When a surface In atom (bonded to 5 O, and to O of the adsorbate; 1.2 Å below the adsorbate-free surface's top heavy atom; one of 2 alike) beside reacted acetic acid (split into C2H3O2 (on In) and H (on O)) on clean (111) facet of bixbyite-structured In2O3 (adsorbed at a surface density of 0.56 × 10¹⁴ per cm²) is calculated with HSE06 ΔSCF on r2SCAN+rVV10 geometries (remark: other products may be lower), the In 3d5/2 relative binding energy (substrate line set to zero) is 0.18 eV.
We ran PBEsol ΔSCF on r2SCAN+rVV10 geometries on a surface In atom (bonded to 3 O; 1.3 Å below the adsorbate-free surface's top heavy atom) beside reacted Si2H6 (split into H3OSi (with O from the slab, with no bond to the surface) and SiH3 (on O)) on clean amorphous InGaZnO4 surface (adsorbed at a surface density of 0.86 × 10¹⁴ per cm²) (remark: its lab check passed, but had no case like this; one small patch, and a learned potential made the glass; other products may be lower) and found that its In 3d5/2 relative binding energy (substrate line set to zero) is -0.17 eV.